diamond cubic Si, (Zn_Si + Al_Si) complex, charge state -1
functional: DFT (r2SCAN)
remark: such values missed their lab check; one k-point can split like atoms by about 0.3 eV; the frozen core may make Si's shifts 10 to 20% too large
initial-state Si 2p core-level binding-energy shift relative to the perfect crystal (single atom 2.9 Å from the defect center, lower value of the 2 inequivalent sites at that distance): -0.80 eV
average initial-state Si 2p core-level shift (CLS, binding-energy scale) from pristine bulk for 2 atoms in the shell 2.9 Å from the defect center, higher in value of the shell's 2 environments: -0.74 eV
initial-state Si 2p BE shift vs. the perfect crystal (avg. of 3 atoms, 3.1 Å from defect center): -0.62 eV
initial-state Si 2p BE shift vs. the perfect crystal (avg. of 2 atoms, 4.0 Å from defect center): -0.38 eV
initial-state Si 2p BE shift vs. the perfect crystal (avg. of 2 atoms, 4.1 Å from defect center): -0.31 eV
initial-state Si 2p BE shift vs. the perfect crystal (avg. of 3 atoms, 4.7 Å from defect center): -0.21 eV